formula	symmetry	system	method	result
ordered LiTa0.25Nb0.75O3	No. 146	-	r2SCAN	rigidity modulus 72.4 GPa; Young's modulus E 181 GPa; Poisson ratio (ν) 0.25; mass per unit volume 5.34 g cm⁻³; bulk modulus B 120 GPa; universal elastic anisotropy (A_U) 0.11
InIr2O6	P21/m	193Ir Mössbauer spectrum	r2SCAN	Ir isomer shift relative to Ir metal -0.44 mm/s
GdNaCl4	No. 2	-	r2SCAN+rVV10	average spin moment per Gd atom including induced moments 7 μB
Na2Fr3F5	No. 139	-	r2SCAN	valence-band separation E_v1 − E_v2 0.00 eV